First-principles data

compound; space group; method; remark; bulk modulus [GPa]
Au1 Ba1 Ca1 Cl1 O2; P2/m, No. 10; HISS; -; 50
S1 Se1 Tl4; P1̄, No. 2; r2SCAN meta-GGA; -; 16
MgCd₄Se₅ (magnesium cadmium selenide); Cm, No. 8; PET-OMat-S+D3(BJ) (machine-learned potential); -; 50
Ti6CSb2; Fm-3m; r2SCAN meta-GGA; -; 141
intermetallic MgSc₅Cu₆; Immm, No. 71; PET-OMat-S (machine-learned potential); -; 82
HfMoN (hafnium molybdenum nitride); P4/nmm, No. 129; DFT (PBEsol); -; 273
Yb₂Co₃NiSi₄ (ytterbium cobalt nickel silicide); C222, No. 21; MACE-MPA-0 (machine-learned potential); -; 115
YNiZn3; P21/m; r2SCAN meta-GGA; -; 89
KAgInCl₆ (potassium silver indium chloride); C2, No. 5; DFT (PBEsol); -; 15
intermetallic BaSrNi₄Zn₆; Amm2, No. 38; SevenNet-l3i5 (machine-learned potential); -; 75
dicesium pentafluoroaluminate; P4/mmm, No. 123; DFT (PBEsol); -; 28
CrZrCN; R3m; DFT (PBEsol); not the ground state; 235
TiW₂CrN₂ (titanium tungsten chromium nitride); P4mm, No. 99; MACE-MPA-0 (machine-learned potential); -; 281
H2 I4 K1 Rb1; I422, No. 97; r2SCAN meta-GGA; -; 10
Ga5BN6; P-62m; rev-vdW-DF2; -; 95
Ba₃SrCu₄O₈ (barium strontium copper oxide); Cm, No. 8; MACE-MPA-0 (machine-learned potential); -; 82
B2 Ga1 P2 Sb1; P3m1, No. 156; PET-MAD-S 1.6 (machine-learned potential); -; 108
K₂YScTe₈ (potassium yttrium scandium telluride); P422, No. 89; PET-OMat-S (machine-learned potential); -; 27
intermetallic CuPt₇Au; Imm2, No. 44; EAM (force field); -; 260
Sc₂BiSe (scandium bismuth selenide); R3̄m, No. 166; DFT (PBEsol); -; 76
Rb₂MgFeH₆ (rubidium magnesium iron hydride); P3̄m1, No. 164; MACE-MPA-0+D3(BJ) (machine-learned potential); -; 27
intermetallic MgPd₅Al₄; P4/mmm, No. 123; DFT (PBEsol); -; 146
Bi1 Sb1 Sc2; P6₃/mmc, No. 194; HSE03; -; 67
Ta4W5; P-3m1; DFT (PBEsol); -; 272
BaP₃ (barium phosphide); C2/m, No. 12; r2SCAN meta-GGA; -; 46
S3 Sb2 Sc2 Se3; Pm, No. 6; rVV10; -; 35
BaSrW₂O₈ (barium strontium tungsten oxide); I4̄, No. 82; WC; -; 68
HfTiNi₂Si₂ (hafnium titanium nickel silicide); Pmn2₁, No. 31; SevenNet-0 (machine-learned potential); -; 180
V₄N₅ (vanadium nitride); I4/m, No. 87; PET-MAD-S 1.6 (machine-learned potential); -; 270
Hf₂WTiO₈ (hafnium tungsten titanium oxide); Immm, No. 71; DFT (PBEsol); -; 228
Pb4 S1 Se2 Te1; C2/m, No. 12; PET-MAD-S 1.6 (machine-learned potential); -; 47
KHTe; P1; SevenNet-0 (machine-learned potential); doubtful; 15